VCo3Ga2 (P4/mmm), (101) slab, t_film = 10.4 Å; DFT-PBEsol; electronic density of states near the Fermi level (within about 0.2 eV) 0.727 states/eV per atom
HfFe4Al (F-43m), Zr substituting for Hf, 1 in 4; hybrid DFT (HSE06) (remark: doubtful: it includes the strain energy of another functional's geometry); substitution energy -0.1 eV
Ni2GaP, (010) film, about 8 Å thick (on the ordered crystal's own axes), with As for the outermost P; OFR2; E_vac − E_F 4.7 eV
Sc8AgGa2 (C2/m), v(Sc)^0 center (10-fold site), pure-element reservoirs, 33-atom supercell; hybrid DFT (HSE06) (remark: doubtful: it includes the strain energy of another functional's geometry); formation enthalpy 0.3 eV